{"compound": "K2Pt", "space_group": "Fm-3m, cubic", "method": "HSE06 hybrid DFT", "remark": "doubtful: two programs disagree under PBEsol", "mean atomic volume [Å³ per atom]": 37.6}
{"compound": "HfRuRhGa", "space_group": "F-43m, cubic", "system": "+4.5% biaxial strain in the (001) plane", "method": "PET-OMat-S (machine-learned potential)", "mean atomic volume [Å³ per atom]": 16.3}